## ordered CdTe0.75S0.25 (space group Pmm2, orthorhombic)
r2SCAN meta-GGA results
temperature coefficient of the valence band edge at 300 K (fixed lattice): 0.18 meV/K
zero-point shift ΔE_VBM without lattice expansion: 27 meV
VB edge energy shift ΔE_v at 300 K excluding lattice expansion: 72 meV

## Sc2TeSe2 (space group Immm, orthorhombic)
r2SCAN meta-GGA results
conduction band edge slope dE_c/dT at 300 K with fixed lattice parameters: -0.09 meV/K
zero-point renormalization of the conduction band minimum at fixed lattice parameters: -38 meV
conduction band edge shift at 300 K (fixed lattice): -50 meV

## AuGeAs (space group C2, monoclinic)
r2SCAN meta-GGA results
temperature coefficient of the valence band edge at 300 K (fixed lattice): 0.15 meV/K
zero-point shift ΔE_VBM without lattice expansion: 16 meV
VB edge energy shift ΔE_v at 300 K excluding lattice expansion: 49 meV

## tetragonal YOF (space group P4/nmm, tetragonal)
r2SCAN meta-GGA results
temperature coefficient of the valence band edge at 300 K (fixed lattice): 0.55 meV/K
zero-point shift ΔE_VBM without lattice expansion: 355 meV
VB edge energy shift ΔE_v at 300 K excluding lattice expansion: 441 meV

## ordered BaZr0.75Ti0.25O3 (space group I4mm, tetragonal)
r2SCAN meta-GGA results
conduction band edge slope dE_c/dT at 300 K with fixed lattice parameters: 0.07 meV/K
zero-point renormalization of the conduction band minimum at fixed lattice parameters: -165 meV
conduction band edge shift at 300 K (fixed lattice): -125 meV

## GaAl3O6 (space group R-3)
r2SCAN meta-GGA results
temperature coefficient of the valence band edge at 300 K (fixed lattice): 0.32 meV/K
zero-point shift ΔE_VBM without lattice expansion: 423 meV
VB edge energy shift ΔE_v at 300 K excluding lattice expansion: 464 meV

## CeHf3O8 (space group P1)
r2SCAN meta-GGA results
temperature coefficient of the valence band edge at 300 K (fixed lattice): 0.41 meV/K
zero-point shift ΔE_VBM without lattice expansion: 241 meV
VB edge energy shift ΔE_v at 300 K excluding lattice expansion: 310 meV

## α-Ga2O3 (space group R-3c, rhombohedral)
r2SCAN meta-GGA results
conduction band edge slope dE_c/dT at 300 K with fixed lattice parameters: -0.23 meV/K
zero-point renormalization of the conduction band minimum at fixed lattice parameters: -151 meV
conduction band edge shift at 300 K (fixed lattice): -182 meV